Relaxed structures from a DFT study of interstitial In near the interface of amorphous HfO2 on amorphous In3GaZn2O8

They can include metastable forms and reference structures, such as a clean host or a free molecule. Learned potentials proposed many of the starting structures, and made any amorphous part.

A periodic cell (Ga10Hf40In31O160Zn20, charge +2, net moment 1 μB), relaxed in r2SCAN:
261
Lattice="11 0 0 0 11 0 0 0 26.6804" pbc="T T T"
In 1.724 9.245 0.293
O 4.345 5.701 0.352
O 5.064 10.985 0.525
O 3.468 8.235 0.743
Ga 0.84 4.08 0.75
O 10.51 5.387 0.92
In 9.613 1.837 0.951
Zn 5.035 1.867 1.061
O 0.4 7.776 1.148
O 6.97 5.292 1.44
Zn 6.903 7.386 1.44
O 7.419 9.621 1.486
O 8.853 7.329 1.61
In 9.615 9.387 1.799
O 0.558 2.621 1.915
O 0.703 10.198 1.93
In 1.844 0.952 2.044
O 1.926 5.023 2.029
In 4.846 9.489 1.974
In 3.644 6.478 2.122
Zn 7.207 0.412 2.21
In 8.862 5.251 2.313
O 3.542 2.164 2.389
Ga 0.722 6.443 2.42
O 9.225 0.403 2.473
O 6.369 2.255 2.505
Zn 5.895 4.109 2.473
O 9.105 3.19 2.734
O 5.372 7.593 2.772
O 3.13 10.404 2.959
Zn 3 3.767 3.331
O 2.11 7.309 3.326
O 4.562 5 3.497
O 5.805 10.696 3.525
O 10.507 5.863 3.677
In 1.553 9.227 3.73
Zn 4.296 0.885 3.765
Zn 7.733 2.385 3.917
In 10.952 3.429 3.938
O 10.273 9.082 3.89
O 0.699 1.297 4.2
O 7.875 5.64 4.199
In 9.969 0.135 4.493
In 5.759 6.579 4.646
In 9.234 7.371 4.64
O 8.027 0.679 4.934
O 1.828 3.82 4.873
O 7.274 8.075 4.94
In 6.659 9.95 5.305
O 3.531 1.43 5.4
O 7.012 3.08 5.602
O 9.746 3.632 5.612
O 3.854 6.895 5.73
Ga 8.045 4.636 5.783
O 1.87 9.216 5.792
In 1.557 1.449 6.144
In 2.601 5.257 6.196
O 6.266 5.447 6.305
O 4.744 9.748 6.316
O 10.731 0.139 6.481
O 9.887 8.026 6.506
Ga 3.401 8.472 6.529
Ga 4.244 0.47 6.797
Zn 5.444 3.576 6.781
In 7.616 1.471 6.907
Zn 0.308 9.259 6.927
O 7.45 10.404 7.199
O 5.558 1.585 7.39
O 8.768 5.387 7.352
O 0.946 5.589 7.364
O 3.767 4.161 7.473
In 10.497 4.036 7.614
O 2.715 0.474 7.805
Ga 9.072 7.137 7.839
O 0.821 2.37 7.913
O 9.035 2.357 8.077
Zn 6.457 6.016 8.09
O 2.973 8.177 8.346
In 10.3 0.642 8.496
O 6.354 4.062 8.74
O 7.487 7.603 8.682
O 0.514 9.822 8.844
Zn 1.277 6.652 8.916
In 6.996 9.693 9.056
O 10.294 7.075 9.217
Zn 2.123 2.121 9.324
Zn 5.39 1.304 9.368
In 2.638 10.049 9.372
In 4.372 4.437 9.501
O 4.905 10.394 9.584
O 10.009 4.305 9.748
O 5.335 6.393 9.702
O 9.033 10.097 9.659
O 7.234 1.287 9.782
In 7.996 3.366 9.778
O 3.987 2.452 9.883
O 2.666 5.628 10.039
Ga 10.446 8.815 10.159
In 3.685 7.433 10.297
O 10.382 1.299 10.467
O 1.272 7.851 10.574
Ga 9.73 5.958 10.743
O 2.312 0.561 10.752
In 6.954 7.078 10.991
O 7.959 5.251 11.148
O 6.627 9.137 11.108
In 8.499 0.577 11.238
O 1.638 3.072 11.161
O 9.076 7.683 11.302
In 10.622 3.137 11.53
O 3.484 9.08 11.485
Zn 0.638 0.389 11.609
Ga 5.09 10.086 11.583
O 8.587 2.713 11.835
In 3.576 1.999 11.93
O 10.76 9.679 11.888
O 4.041 4.129 12.029
In 2.06 4.964 11.958
O 10.865 5.348 12.11
O 5.37 0.851 12.278
O 5.416 6.752 12.493
In 1.471 8.285 12.575
Zn 8.087 4.263 12.919
In 9.155 8.838 13.064
O 8.139 10.773 13.086
Ga 5.034 5.105 13.184
O 0.03 1.341 13.284
O 2.366 6.535 13.383
O 5.319 9.728 13.591
O 2.696 1.45 13.75
O 6.415 4.07 13.774
O 10.779 7.676 13.821
O 1.208 4.162 13.859
Zn 5.941 7.897 13.954
In 1.68 10.655 13.979
O 7.803 7.757 14.123
Hf 6.349 0.39 14.201
O 9.266 4.69 14.391
Hf 10.997 5.792 14.351
Hf 1.164 2.468 14.701
Zn 9.742 0.707 14.767
O 4.343 5.25 14.947
O 2.291 8.692 14.858
O 5.281 1.921 15.136
Zn 4.035 9.67 15.074
Hf 3.102 6.822 15.356
O 7.99 0.424 15.493
O 0.223 10.534 15.458
O 10.39 2.428 15.65
Zn 8.314 6.768 15.615
O 4.89 7.933 15.682
Hf 5.859 3.895 15.76
O 1.475 5.845 15.927
O 5.606 10.615 16.066
O 2.905 10.829 16.227
O 2.405 2.505 16.274
O 10.03 6.03 16.263
O 7.543 2.851 16.398
Hf 9.273 3.958 16.421
O 6.983 5.462 16.376
Hf 4.274 1.262 16.818
Hf 1.31 9.583 16.899
O 7.657 7.924 17.117
O 4.666 3.395 17.323
Hf 5.849 8.896 17.292
Hf 7.818 1.004 17.398
O 2.464 7.818 17.377
O 10.766 8.262 17.518
O 0.125 4.115 17.613
Hf 0.621 6.384 17.752
O 9.465 10.703 17.759
Hf 1.999 3.33 18.018
O 5.913 1.255 18.241
O 8.656 4.683 18.215
O 9.254 2.103 18.315
Hf 7.094 6.007 18.375
O 5.293 7.355 18.443
Hf 9.007 8.825 18.439
O 4.463 9.871 18.522
O 7.187 10.033 18.528
O 1.269 10.643 18.574
O 3.346 1.865 18.681
O 2.171 5.191 18.778
O 0.874 2.124 19.183
Hf 10.454 0.571 19.336
O 5.987 4.78 19.332
Hf 5.236 2.977 19.444
Hf 3.592 8.134 19.431
Hf 10.04 3.691 19.485
O 8.321 7.186 19.549
O 10.665 5.865 19.556
O 1.48 7.72 19.809
Hf 2.493 0.669 20.14
O 9.981 9.495 20.088
Hf 5.879 10.691 20.071
O 6.833 2.38 20.47
O 4.508 1.032 20.732
O 8.678 4.506 20.738
Hf 1.519 5.785 20.72
O 3.626 6.557 20.689
O 9.799 1.957 20.776
O 2.717 9.707 20.779
O 5.077 9.025 20.922
O 0.63 0.185 21.074
O 4.305 3.674 21.143
O 0.479 3.995 21.073
Hf 9.282 6.341 21.209
Hf 0.699 9.073 21.264
O 7.328 10.641 21.39
O 2.296 1.935 21.741
O 0.098 6.972 21.933
Hf 7.483 3.432 21.988
Hf 0.314 2.143 22.141
O 8.019 7.616 22.126
Hf 4.416 5.476 22.245
O 6.426 5.168 22.399
O 2.269 5.633 22.585
Hf 3.908 9.117 22.633
Hf 4.147 2.14 22.677
Hf 8.205 9.529 22.698
O 10.218 9.386 22.846
O 1.967 8.553 22.863
O 4.187 0.022 23.126
O 8.867 5.372 23.105
O 6.187 2.334 23.247
O 8.881 2.614 23.304
O 4.821 7.348 23.291
O 4.035 4.035 23.633
O 0.597 0.67 23.762
O 0.441 3.252 23.845
Hf 7.251 6.577 23.83
Hf 1.351 6.859 23.881
O 7.267 8.643 24.288
O 8.608 10.925 24.281
O 3.214 1.829 24.577
Hf 9.721 4.196 24.57
Hf 7.503 1.703 24.715
Hf 10.499 10.244 24.735
O 6.123 0.177 24.934
O 10.926 5.898 24.935
O 3.756 9.177 24.871
O 5.747 5.764 25.012
O 2.803 6.283 25.089
Hf 4.118 0.105 25.28
Hf 1.179 1.878 25.31
O 0.584 8.494 25.271
O 8.057 3.492 25.539
O 8.395 6.255 25.518
Hf 3.87 4.285 25.608
Hf 4.486 7.357 25.619
Hf 7.267 9.874 26.091
O 10.836 0.559 26.242
O 10.606 3.116 26.209
O 9.281 9.14 26.234
O 5.317 3.099 26.31
O 2.179 3.497 26.306
Zn 6.757 4.671 26.322
Hf 10.026 7.107 26.374
O 2.379 0.297 26.521
O 6.037 8.267 26.573
O 7.903 0.946 26.676

A periodic cell (Ga10Hf40In31O160Zn20, charge +3), relaxed in r2SCAN:
261
Lattice="11 0 0 0 11 0 0 0 26.6804" pbc="T T T"
In 1.727 9.22 0.272
O 4.319 5.692 0.352
O 5.068 10.97 0.52
Ga 0.833 4.066 0.716
O 3.475 8.223 0.741
In 9.614 1.817 0.94
O 10.497 5.363 0.896
Zn 5.058 1.843 1.076
O 0.405 7.751 1.128
O 6.969 5.267 1.439
Zn 6.903 7.361 1.422
O 7.407 9.621 1.483
O 8.851 7.312 1.595
In 9.612 9.367 1.79
O 0.549 2.605 1.87
O 0.7 10.176 1.906
In 1.847 0.934 2.009
O 1.917 4.996 2.017
In 4.868 9.48 1.979
In 3.648 6.471 2.128
Zn 7.21 0.397 2.268
In 8.859 5.239 2.32
O 3.549 2.131 2.398
Ga 0.725 6.429 2.4
O 9.218 0.385 2.463
Zn 5.889 4.101 2.489
O 6.366 2.244 2.557
O 9.097 3.175 2.746
O 5.385 7.576 2.76
O 3.14 10.391 2.936
Zn 3.007 3.753 3.283
O 2.107 7.282 3.328
O 4.557 4.998 3.521
O 5.813 10.673 3.566
O 10.507 5.866 3.654
In 1.559 9.215 3.696
Zn 4.295 0.856 3.781
In 10.97 3.436 3.893
O 10.274 9.089 3.894
Zn 7.716 2.421 3.984
O 0.708 1.299 4.12
O 7.882 5.646 4.226
In 9.967 0.156 4.461
In 9.236 7.38 4.63
In 5.785 6.616 4.653
O 1.87 3.758 4.865
O 7.292 8.118 4.915
O 8.039 0.716 4.98
In 6.688 9.98 5.363
O 3.572 1.323 5.463
O 9.808 3.732 5.578
O 7.064 3.116 5.717
O 3.881 6.945 5.727
O 1.879 9.274 5.745
Ga 8.082 4.675 5.836
In 1.608 1.442 6.03
In 2.683 5.259 6.101
O 6.316 5.538 6.349
O 10.8 0.184 6.415
O 4.806 9.703 6.438
O 9.892 7.96 6.523
Ga 3.364 8.501 6.559
Ga 4.251 0.407 6.917
Zn 5.494 3.615 6.901
Zn 0.291 9.261 6.852
In 7.669 1.473 7.012
O 7.635 10.38 7.23
O 1.037 5.618 7.276
O 5.574 1.58 7.383
In 10.648 4.077 7.536
O 3.802 4.277 7.524
O 8.806 5.306 7.477
O 0.984 2.4 7.83
Ga 9.182 7.046 7.897
O 2.749 0.336 7.956
O 9.21 2.444 7.997
Zn 6.266 6.164 8.115
O 2.777 8.186 8.307
In 10.547 0.815 8.412
O 6.29 4.231 8.81
Zn 1.512 6.725 8.766
O 7.574 7.566 8.763
O 0.32 9.835 8.753
In 7.116 9.658 9.057
Zn 2.281 1.958 9.224
O 10.512 7.068 9.222
Zn 5.474 1.399 9.384
O 7.357 1.5 9.5
In 8.097 3.602 9.575
In 4.258 4.558 9.582
In 2.471 9.844 9.57
O 10.175 4.364 9.729
O 5.286 10.451 9.659
O 5.196 6.555 9.807
O 4.038 2.5 9.875
Ga 10.449 8.802 10.116
O 8.921 9.98 10.144
O 2.57 5.879 10.227
O 10.478 1.217 10.428
O 2.227 0.548 10.731
Ga 9.88 5.956 10.768
In 6.951 7.007 10.901
O 1.123 8.537 10.941
In 8.489 0.877 11.08
O 1.739 3.117 11.134
O 8.061 5.325 11.109
In 3.751 7.307 11.223
O 9.3 7.658 11.32
In 10.711 3.09 11.434
O 6.707 9.005 11.45
O 3.623 9.29 11.482
O 8.618 2.885 11.614
Ga 5.229 10.21 11.568
Zn 0.671 0.344 11.838
In 3.514 1.975 11.888
O 4.058 4.222 11.975
In 2.021 4.946 12.075
O 5.367 0.973 12.244
O 10.874 5.337 12.235
In 8.614 9.184 12.507
O 5.469 6.796 12.596
Zn 8.072 4.224 12.842
O 10.551 10.011 12.768
O 7.926 0.173 12.916
In 1.045 8.509 13.018
O 10.923 1.698 13.097
Ga 5.02 5.111 13.222
O 2.542 6.747 13.158
O 2.576 1.059 13.577
O 6.409 4.054 13.723
O 5.248 9.939 13.709
O 1.337 4.099 13.963
Zn 5.959 8.127 13.98
Hf 6.36 0.516 14.232
O 10.615 7.561 14.231
O 7.924 8.072 14.206
Zn 3.387 10.433 14.285
Zn 9.864 0.678 14.414
O 9.105 4.645 14.431
Hf 10.934 5.62 14.437
Hf 1.277 2.273 14.609
O 2.308 8.811 14.698
O 4.294 5.244 14.944
O 5.085 1.922 15.059
Hf 3.138 6.981 15.298
Zn 8.165 6.463 15.41
O 8.27 10.981 15.378
O 0.098 10.331 15.518
O 10.506 2.319 15.593
O 4.925 7.948 15.623
In 9.481 8.999 15.555
Hf 5.774 3.831 15.695
O 1.468 5.952 15.842
O 7.512 2.567 16.117
O 2.469 2.477 16.238
O 3.045 10.833 16.236
O 5.936 10.821 16.212
O 9.956 5.833 16.305
Hf 9.258 3.707 16.424
O 6.865 5.396 16.363
Hf 1.514 9.645 16.755
Hf 4.373 1.201 16.895
O 7.811 8.036 16.863
Hf 5.821 8.895 17.182
Hf 7.795 0.782 17.273
O 2.507 7.843 17.277
O 4.824 3.312 17.366
O 10.65 8.202 17.375
O 0.095 4.032 17.596
Hf 0.572 6.327 17.685
O 9.406 10.552 17.754
Hf 1.968 3.265 17.968
O 9.244 1.998 18.153
O 8.525 4.477 18.162
O 6.001 1.188 18.359
Hf 7 5.872 18.38
O 5.365 7.341 18.372
O 4.474 9.851 18.446
O 1.279 10.598 18.506
Hf 8.941 8.7 18.567
O 7.178 9.871 18.568
O 3.363 1.847 18.679
O 2.135 5.148 18.696
O 0.871 2.047 19.131
Hf 10.473 0.491 19.251
Hf 9.986 3.601 19.444
O 5.924 4.766 19.444
Hf 3.609 8.104 19.4
Hf 5.25 2.904 19.501
O 10.61 5.829 19.493
O 8.224 7.05 19.515
O 1.478 7.675 19.734
Hf 2.486 0.633 20.119
O 9.993 9.403 20.093
Hf 5.888 10.638 20.061
O 6.836 2.382 20.544
O 3.617 6.502 20.616
O 4.507 0.988 20.725
O 9.796 1.876 20.677
O 8.665 4.443 20.709
Hf 1.5 5.735 20.654
O 2.716 9.661 20.735
O 5.053 8.964 20.872
O 0.618 0.125 21.018
O 0.449 3.944 21.005
O 4.26 3.622 21.152
Hf 9.272 6.267 21.202
Hf 0.716 9.016 21.241
O 7.335 10.582 21.371
O 2.273 1.878 21.727
O 0.097 6.923 21.878
Hf 7.477 3.443 22.041
Hf 0.285 2.087 22.102
O 8.037 7.574 22.102
Hf 4.391 5.44 22.21
O 6.399 5.16 22.406
O 2.254 5.599 22.526
Hf 3.912 9.079 22.621
Hf 4.138 2.106 22.677
Hf 8.221 9.487 22.69
O 1.976 8.508 22.835
O 10.236 9.341 22.83
O 8.841 5.309 23.071
O 4.195 10.983 23.114
O 6.178 2.313 23.266
O 8.912 2.559 23.271
O 4.815 7.314 23.261
O 4.029 4.015 23.625
O 0.59 0.638 23.729
O 0.447 3.216 23.797
Hf 7.23 6.557 23.824
Hf 1.355 6.814 23.853
O 7.26 8.616 24.265
O 8.617 10.883 24.263
Hf 9.735 4.155 24.543
O 3.215 1.792 24.564
Hf 7.518 1.659 24.696
Hf 10.508 10.209 24.719
O 6.129 0.146 24.927
O 10.922 5.864 24.902
O 3.75 9.147 24.859
O 5.744 5.75 25.025
O 2.806 6.253 25.054
O 0.587 8.456 25.25
Hf 4.123 0.073 25.274
Hf 1.178 1.853 25.276
O 8.042 3.477 25.477
O 8.397 6.243 25.487
Hf 3.873 4.269 25.601
Hf 4.478 7.336 25.629
Hf 7.272 9.854 26.089
O 10.841 0.536 26.215
O 10.597 3.09 26.173
O 9.284 9.116 26.226
O 5.308 3.095 26.34
O 2.169 3.48 26.273
Zn 6.762 4.635 26.319
Hf 10.027 7.08 26.353
O 2.38 0.271 26.503
O 6.045 8.246 26.557
O 7.913 0.935 26.654

A periodic cell (Ga10Hf40In31O160Zn20, charge +3), relaxed in r2SCAN:
261
Lattice="11 0 0 0 11 0 0 0 26.6804" pbc="T T T"
O 4.348 5.725 0.347
In 1.735 9.265 0.297
O 5.074 0.009 0.542
O 3.477 8.252 0.749
Ga 0.83 4.102 0.765
O 10.507 5.41 0.921
In 9.607 1.855 0.955
Zn 5.027 1.892 1.074
O 0.412 7.787 1.155
O 6.969 5.31 1.434
Zn 6.907 7.406 1.447
O 7.419 9.635 1.484
O 8.857 7.346 1.631
In 9.617 9.407 1.796
O 0.553 2.643 1.924
O 0.702 10.213 1.93
In 1.839 0.971 2.049
O 1.929 5.037 2.041
In 4.849 9.499 1.981
In 3.65 6.492 2.126
Zn 7.197 0.423 2.205
In 8.859 5.253 2.301
O 3.538 2.177 2.4
Ga 0.727 6.457 2.43
O 9.218 0.417 2.47
O 6.364 2.263 2.513
Zn 5.903 4.121 2.47
O 9.1 3.197 2.742
O 5.378 7.601 2.783
O 3.133 10.419 2.957
Zn 2.998 3.783 3.332
O 2.115 7.32 3.335
O 4.567 5.005 3.497
O 5.807 10.698 3.535
O 10.509 5.855 3.674
In 1.558 9.241 3.717
Zn 4.302 0.896 3.762
Zn 7.729 2.38 3.915
In 10.952 3.445 3.938
O 10.276 9.092 3.89
O 0.705 1.302 4.186
O 7.87 5.624 4.198
In 9.97 0.15 4.472
In 9.228 7.371 4.599
In 5.766 6.56 4.652
O 8.023 0.668 4.928
O 1.836 3.8 4.889
O 7.277 8.055 4.96
In 6.67 9.935 5.303
O 3.538 1.424 5.408
O 7.011 3.061 5.609
O 9.754 3.631 5.622
O 3.858 6.866 5.727
Ga 8.045 4.617 5.777
O 1.889 9.223 5.782
In 1.56 1.451 6.124
In 2.626 5.223 6.211
O 6.265 5.427 6.323
O 4.759 9.727 6.323
O 10.726 0.145 6.457
O 9.901 7.981 6.476
Ga 3.413 8.452 6.498
Ga 4.242 0.446 6.791
Zn 5.45 3.549 6.789
In 7.619 1.443 6.894
Zn 0.286 9.26 6.851
O 7.504 10.371 7.201
O 5.566 1.544 7.398
O 8.737 5.346 7.374
O 0.975 5.552 7.386
O 3.783 4.136 7.513
In 10.505 4.022 7.622
O 2.722 0.456 7.816
Ga 9.06 7.106 7.795
O 0.824 2.345 7.91
O 9.036 2.326 8.07
Zn 6.54 5.956 8.115
O 3.007 8.13 8.329
In 10.316 0.641 8.483
O 7.527 7.602 8.715
O 6.38 3.989 8.758
O 0.498 9.818 8.77
Zn 1.339 6.653 8.894
In 7.035 9.701 9.067
O 10.284 6.986 9.166
Zn 2.175 2.068 9.271
Zn 5.387 1.243 9.368
In 2.613 9.987 9.351
In 4.411 4.394 9.532
O 4.906 10.322 9.602
O 5.462 6.301 9.75
O 9.095 10.056 9.742
O 7.245 1.157 9.755
In 8.021 3.299 9.762
O 10.005 4.254 9.757
O 4.007 2.41 9.899
Ga 10.441 8.729 10.026
O 2.728 5.688 10.072
In 3.873 7.436 10.208
O 10.335 1.276 10.473
O 1.181 7.961 10.461
O 2.348 0.489 10.738
Ga 9.78 5.937 10.724
O 1.623 2.974 11.12
In 7.043 7.107 11.072
O 6.669 9.136 11.121
O 8.037 5.312 11.204
In 8.469 0.548 11.281
O 9.287 7.769 11.336
O 3.493 8.989 11.462
Zn 0.66 0.454 11.553
In 10.596 3.106 11.569
Ga 5.095 10.038 11.6
O 8.525 2.703 11.807
In 3.563 1.913 11.938
In 2.094 4.838 11.904
O 4.071 4.048 12.041
O 10.92 5.306 12.069
O 5.377 0.822 12.281
In 1.567 8.063 12.447
O 0.22 9.76 12.407
O 5.455 6.736 12.523
Zn 8.044 4.249 12.928
Ga 5.014 5.094 13.197
In 9.326 8.828 13.166
O 8.265 10.755 13.16
O 10.948 1.369 13.256
O 2.39 6.364 13.325
O 5.375 9.709 13.581
O 2.585 1.202 13.698
O 1.217 4.027 13.788
O 6.388 4.051 13.809
O 10.878 7.557 13.829
Zn 5.979 7.886 14.001
In 1.417 10.531 14.024
O 7.862 7.714 14.069
Hf 6.303 0.401 14.241
Hf 0.021 5.671 14.307
O 2.443 8.726 14.315
O 9.299 4.559 14.362
Zn 9.623 0.709 14.714
Hf 1.135 2.371 14.685
O 4.322 5.268 14.96
Zn 3.984 9.693 15.017
O 5.204 1.913 15.149
Hf 3.047 6.84 15.258
O 7.901 0.423 15.546
O 0.023 10.394 15.496
Zn 8.307 6.788 15.636
O 10.382 2.349 15.671
O 4.824 7.945 15.675
Hf 5.803 3.904 15.792
O 1.496 5.717 15.848
O 5.49 10.612 16.048
O 10.027 6.006 16.19
O 2.766 10.722 16.233
O 2.379 2.411 16.258
O 7.502 2.867 16.415
Hf 9.269 3.916 16.408
O 6.934 5.489 16.362
Hf 4.176 1.214 16.823
Hf 1.136 9.629 17.029
O 2.212 7.852 17.05
O 7.619 7.954 17.117
O 4.555 3.393 17.323
Hf 5.795 8.905 17.284
Hf 7.792 1.04 17.441
O 0.122 4.116 17.57
Hf 0.587 6.375 17.64
O 10.649 8.236 17.589
O 9.45 10.742 17.821
Hf 2.006 3.35 17.976
O 5.861 1.273 18.229
O 8.677 4.745 18.168
O 9.232 2.164 18.319
Hf 7.094 6.016 18.361
O 5.262 7.393 18.465
Hf 8.94 8.858 18.506
O 4.438 9.91 18.532
O 7.139 10.074 18.517
O 3.298 1.852 18.686
O 2.155 5.22 18.726
O 1.203 10.683 18.68
O 0.847 2.194 19.197
O 5.983 4.761 19.265
Hf 10.408 0.638 19.397
Hf 5.191 2.987 19.44
Hf 10.058 3.756 19.471
O 10.69 5.923 19.513
O 8.285 7.204 19.563
Hf 3.696 8.219 19.597
O 1.59 7.817 19.804
O 9.95 9.525 20.142
Hf 5.872 10.778 20.076
Hf 2.45 0.743 20.206
O 6.808 2.346 20.438
O 8.647 4.558 20.69
Hf 1.543 5.845 20.674
O 3.673 6.54 20.688
O 4.476 1.079 20.753
O 9.754 2.049 20.795
O 2.716 9.81 20.868
O 5.065 9.076 20.961
O 0.579 0.26 21.128
O 0.451 4.075 21.082
O 4.322 3.707 21.154
Hf 9.3 6.37 21.201
Hf 0.703 9.126 21.279
O 7.324 10.652 21.378
O 2.27 2.013 21.786
Hf 7.504 3.421 21.942
O 0.126 7.034 21.884
O 8.035 7.638 22.122
Hf 0.276 2.225 22.177
Hf 4.435 5.506 22.278
O 6.451 5.171 22.395
O 2.271 5.669 22.557
Hf 4.144 2.188 22.701
Hf 3.892 9.182 22.713
Hf 8.224 9.55 22.693
O 1.965 8.592 22.893
O 10.234 9.405 22.867
O 8.91 5.409 23.083
O 4.183 0.087 23.163
O 6.202 2.357 23.227
O 8.902 2.651 23.295
O 4.815 7.393 23.297
O 4.036 4.067 23.646
O 0.583 0.722 23.781
Hf 7.282 6.589 23.824
O 0.446 3.312 23.874
Hf 1.36 6.873 23.869
O 7.293 8.659 24.284
O 8.616 10.95 24.274
O 3.22 1.885 24.614
Hf 9.71 4.246 24.59
Hf 7.512 1.723 24.706
Hf 10.505 10.273 24.749
O 6.129 0.204 24.939
O 10.943 5.931 24.944
O 3.767 9.224 24.898
O 5.761 5.797 25
O 2.813 6.306 25.076
Hf 4.125 0.16 25.314
Hf 1.172 1.912 25.328
O 0.59 8.521 25.284
O 8.043 3.514 25.529
O 8.427 6.243 25.506
Hf 3.854 4.301 25.621
Hf 4.497 7.376 25.622
Hf 7.272 9.894 26.089
O 10.591 3.14 26.219
O 9.284 9.158 26.238
O 10.84 0.581 26.261
O 5.308 3.124 26.324
O 2.167 3.529 26.326
Zn 6.742 4.687 26.317
Hf 10.045 7.134 26.378
O 2.38 0.328 26.538
O 6.049 8.283 26.569
O 7.907 0.965 26.67
